Computed values

disordered RuO$_{2}$ on Ru(0001) with an OH density of 3.8 nm⁻² (ruthenium native-oxide model), reaction O-H* + WF6 → O-WF5* + HF, 1.57 nm² supercell by optB88-vdW//r2SCAN+rVV10 (remark: not checked against measurements; its electronic state is in doubt; one patch of a glass that a learned potential made; other bonds change too) → ΔE$_{r}$ for forming the adsorbed products from the non-interacting reactants -0.22 eV, ΔE$_{rxn}$ (separated reactants → separated products) -0.18 eV, energy required to desorb the gaseous product 0.04 eV
IrSi(011) surface reaction SiI$_{2}$OC(CH$_{3}$)(CHC(CH$_{3}$)(O)) → SiIOC(CH$_{3}$)(CHC(CH$_{3}$)(O)) + I (all species adsorbed, Si termination, axes b < a < c) by harmonic transition-state theory on optB88-vdW//rev-vdW-DF2 (remark: the same calculation in rev-vdW-DF2 missed its lab check on barriers) → log10 of the rate constant of the forward reaction in s⁻¹ at 200 °C 11.1, log10 of the rate constant of the forward reaction in s⁻¹ at 300 °C 11.5, log10 of the rate constant of the forward reaction in s⁻¹ at 400 °C 11.7, log10 of the backward rate constant in site⁻¹ s⁻¹ at 300 °C and unit coverages 6.0
amorphous SiO2 with 4.1 OH per nm², (cyclopentadienyl)tris(dimethylamido)hafnium adsorbed on a full inhibitor layer of (dimethylamino)trimethylsilane (bound by SiMe3(NMe2) + H* → SiC3H9* + C2H7N; 2.8 per nm²), 1.45 nm² cell by r2SCAN+rVV10 (remark: one patch of a glass that a learned potential made; the slab has a lower form) → interatomic distance of the closest molecule–inhibitor hydrogen–hydrogen pair 2.02 Å, elevation of the precursor's Hf above the highest non-hydrogen atom of the undisturbed layer 2.1 Å, net Bader charge on the adsorbed molecule 0.01 e
amorphous TiO$_{2}$ film surface with an areal OH density of 4.1/nm², reaction O-H* + Hf(MeCp)2Me2 → O-Hf(MeCp)2Me* + CH4 (Hf(MeCp)2Me2 = dimethylbis(methylcyclopentadienyl)hafnium), 1.46 nm² supercell by ωB97M-V//r2SCAN+rVV10 (remark: not checked against measurements; one patch of a glass that a learned potential made) → ΔE$_{r}$ for forming the adsorbed products from the non-interacting reactants -3.24 eV, ΔE$_{rxn}$ (separated reactants → separated products) -2.93 eV, energy required to desorb the gaseous product 0.31 eV
aqueous Si-O bond rupture in the Si(NH$_{2}$)(OH)$_{2}$-OSiH$_{3}$ cluster model of Si oxynitride with HF as the etching species, associative pathway, 3 additional explicit waters, etchant concentration 1 mol/L by ωB97M-V/SMD//B3LYP-D4 (remark: this method missed its lab check) → Gibbs free energy of the reactant complex relative to the separated reactants at 25 °C 5.8 kJ/mol, free energy of the Si–F bond-forming transition state TS1 relative to the isolated reactants at 25 °C 10.8 kJ/mol, Gibbs free energy at 25 °C of adduct intermediate Int1 referenced to the infinitely separated reactants -44.2 kJ/mol, free energy of the second transition state (formation of the Si–O bond) relative to the isolated reactants at 25 °C 1.3 kJ/mol, Gibbs free energy change from the separated reactants to the second intermediate, an adduct, at 25 °C -4.5 kJ/mol, free energy at 25 °C of the third activated complex (3 hydrogen transfers) with the separated reactants taken as zero 31.3 kJ/mol
gaseous Ga2(dmae)2Cl4 in the saturated vapor over solid Ga2(dmae)2Cl4, molecular crystal, space group P21/c, 2 formula units per primitive cell by PBE0-D4//rev-vdW-DF2 (remark: the same calculation in rev-vdW-DF2 missed its lab check on differences between like compounds; melting and decomposition are ignored; this method overstates metal-organics' vapor pressures, on average over tenfold) → mole fraction x at the 1 Torr vapor-pressure temperature 0.74
CH$_{3}$NC on Ir(111) by r2SCAN+rVV10//rev-vdW-DF2 (remark: the same calculation in rev-vdW-DF2 missed its lab check) → E$_{form}$ (ref. CH$_{4}$(g), NH$_{3}$(g), H$_{2}$(g)) 2.31 eV
isolated neutral Mn–Pd diatomic system, sign convention: + for a positive Pd end, state: lowest found by scalar-relativistic r2SCAN → dipole moment at a separation of 1.2 Å 0.06 D, dipole moment at a separation of 1.3 Å -0.04 D, dipole moment at a separation of 1.4 Å -0.63 D, dipole moment at a separation of 1.5 Å -0.90 D, dipole moment at a separation of 1.6 Å -0.92 D, dipole moment at a separation of 1.8 Å -0.76 D
a-InGaZnO$_{4}$ obtained at a quenching rate of 270 K ps⁻¹, Ga atom (neighbours O at 1.80, 1.84 and 1.85 Å; nearest metal Zn at 2.88 Å; 1.98 Å from the defect) with the most spin in its sphere at an O vacancy (charge +1; the missing O was bonded to 2 Ga and 1 Zn; nearest metals Ga at 1.8 Å, Ga at 2.0 Å, Zn at 2.5 Å, Zn at 3.1 Å and In at 3.3 Å) by HSE06 on r2SCAN geometries (remark: a learned potential made the glass; this form is never the stable one in HSE06) → site-projected s spin magnetisation (PAW sphere) 0.048 electrons, p-orbital spin population in the atom's PAW sphere 0.068 electrons, d spin density integrated over the atom's PAW sphere 0.008 electrons
fluorinated (110)-oriented rutile SnO$_{2}$ with a surface fluorine concentration of 9.3 atoms nm⁻², reaction SnH3* + F* → Sn vacancy + SnH3F(g) at a top Sn atom (originally bonded to 5 O and 1 F), 1.29 nm² surface cell by RPBE//r2SCAN+rVV10 (remark: not checked against measurements; a state may be metastable; sensitive to the slab's thickness) → E$_{des}$ of the etch product 0.46 eV
dissociation of adsorbed Si$_{3}$H$_{8}$ into adsorbed SiH$_{3}$SiH$_{2}$ and SiH$_{3}$ on the Si-terminated C54 TiSi$_{2}$(111) surface by r2SCAN+rVV10//rev-vdW-DF2 (remark: the same calculation in rev-vdW-DF2 missed its lab check; an earlier saddle may be higher; it probably has a faster way to split) → activation barrier relative to the adsorbed reactant 0.34 eV, apparent activation barrier, referenced to the gas-phase reactant -0.48 eV
InGaZnO4 (R3m) with W on 25% of the Zn sites (3.1×10²¹ cm⁻³), crystal with Ga and Zn in separate layers, periodic array of neutral dopants, at the undoped r2SCAN lattice, site symmetry m, no spin-orbit coupling by LAK on r2SCAN geometries (remark: not checked against measurements; another form is close in energy, and other methods may prefer it; its carriers are neither clearly free nor bound) → zone-folding-corrected conduction-band group velocity relative to the undoped band's, at the Fermi level that one electron per dopant would give 0.82, spectral weight of the unfolded conduction band at the level corresponding to one electron per dopant 78 %, W-derived fraction of the conduction band (CB) at the nominal Fermi level for one electron per impurity 13 %, replaced-atom character of the undoped conduction band at the energy corresponding to a filling of one electron per dopant 2.0 %
gaseous AsEt3, name: triethylarsine by ωB97M-V//ωB97X-D3(BJ) → vertical ionisation energy (VIE) 8.29 eV, adiabatic IP 7.65 eV
Pca21-phase HfO$_{2}$ doped with 6.25% Al and 3.12% Si (cation-site basis) and containing 1.56% compensating O vacancies (O-site basis), fully relaxed, one Hf$_{29}$Al$_{2}$SiO$_{63}$ SQS, uniform switching through the tetragonal P4_2/nmc structure by r²SCAN (remark: not checked against measurements; the tetragonal structure is distorted) → energy barrier for polarization reversal 63.5 meV per formula unit, E$_{reversed}$ − E$_{initial}$ (dopants fixed in place) 52.5 meV per formula unit, P$_{sp}$ (half the switching charge along c) 35.4 μC/cm2
F on O's site in amorphous In-Zn oxide (In:Zn = 1:3), at an O site originally bonded to Zn at 1.98 Å, Zn at 2.03 Å, Zn at 2.04 Å, In at 2.06 Å, Fermi level at the conduction band minimum, against ½F2 and ½O2 by DD-PBE0 (remark: a learned potential made the glass; not checked against measurements; one site in one model) → formation energy at charge +1 -1.24 eV
gas-phase dissociation WO(NMe2) → W(NMe2) + O by ωB97M-V//ωB97X-D3(BJ) (remark: not checked against measurements) → bond dissociation energy at 0 K 7.14 eV